| crystal | space group | case | functional | remark | result |
|---|---|---|---|---|---|
| Zr3AlGe2Si3 | Cmcm | (301) facet | DFT-r2SCAN | - | WF 4.02 eV |
| NaInGe2 | C2221 | - | r2SCAN+rVV10 | - | G-modulus 33 GPa; E 81 GPa |
| Cu2Ge3O8 | C2/m | - | r2SCAN+U+rVV10 | - | computed band gap 2.38 eV |
| Ni26Pt5AuGe29Si2B | Pm | (011) facet | DFT-r2SCAN | on the Ge7B side of (011), O next to B, H to Pt | dissociation barrier of adsorbed H2O (r2SCAN) 0.26 eV; r2SCAN transition-state energy for H2O dissociation -0.3 eV |
| Ag7CuMnGa7O8S8 | P1 | - | DFT-r2SCAN | - | volume per atom 18.5 Å³/atom |
| CaZrO3 | R3c | (02-21) surface | DFT-r2SCAN | - | surface energy σ 1.55 J/m^2 |
| CsInSb | C2/m | - | r2SCAN+rVV10 | - | E_form -0.51 eV per atom |
| CoNiGe | P63/mmc | - | DFT-r2SCAN | - | ρ 9.05 g cm⁻³; energy relative to competing phases 44 meV/atom; E_coh per atom 4.55 eV per atom; density of states at the Fermi level 0.24 per eV per atom |
| Mg4Mo6O15 | Fmm2 | (113) facet | DFT-r2SCAN | may be polar | surface energy σ 1.60 J/m^2 |
| ZnAlAsS | Pmn21 | - | DFT-r2SCAN | - | E_form -0.80 eV per atom |
| Y6SnS4 | Cmcm | - | DFT-r2SCAN | - | G-modulus 42 GPa; E 108 GPa |
| Sc6C4O | C2/m | (20-1) facet | DFT-r2SCAN | - | surface energy σ 1.49 J/m^2 |
| Ca2Ru2O7 | Fd-3m | - | r2SCAN+rVV10 | - | ρ 4.98 g cm⁻³; energy relative to competing phases 8 meV/atom; E_coh per atom 5.45 eV per atom |
| Fe7Cu4Si3 | Cmmm | - | DFT-r2SCAN | - | E_form -0.14 eV per atom |
| CaAgSF | R-3m | - | DFT-HSE06 | - | computed E_g (direct) 2.54 eV; computed electronic band gap E_g with SOC included 2.51 eV |
| Hf2Ge | I4/mcm | - | DFT-r2SCAN | - | E_form -0.72 eV per atom |
| Bi6Mo2O15 | C2 | - | r2SCAN+D4 | - | volume per atom 15.5 Å³/atom |
| Nd3MnSi5 | P-62m | - | DFT-r2SCAN | - | G-modulus 67 GPa; E 161 GPa |
| Sr2PI | R-3m | - | DFT-r2SCAN | - | total magnetic moment per atom 0.00 μB/atom |
| CaRuO4 | Pbcn | - | DFT-HSE06 | - | computed band gap 2.06 eV |
| La2ThScNi4 | Pmm2 | - | DFT-r2SCAN | - | total magnetic moment per atom 0.00 μB/atom |
| Ni2MnRe2TeO14 | P-31c | - | r2SCAN+U+rVV10 | - | ρ 5.94 g cm⁻³ |
| LaCoSi3 | C2/m | - | DFT-r2SCAN | - | bulk elastic modulus 116 GPa |
| Ca2Sb2O7 | Imma | (110) facet | DFT-r2SCAN | - | surface energy σ 1.34 J/m^2 |